| Formula | Symmetry | Method | Remark | ΔH$_{mix}$ relative to Mn$_{2}$PtNi$_{9}$ (Cmmm) and Fe$_{2}$PtNi$_{9}$ (Cmmm) [meV atom⁻¹] |
|---|---|---|---|---|
| MnFePtNi$_{9}$ | Amm2 | LDA | doubtful: it includes the strain energy of another functional's geometry | 1.312 |